First-principles data

Within HSE12s, ScLuC3N6 (R3, no. 146) (remark: doubtful) is found to have a m_e* of 1.59 m₀.
BaRbBr3 (Pmmn, no. 59) was studied in vdW-DF3-opt2, where its m_e* equals 0.37 m₀.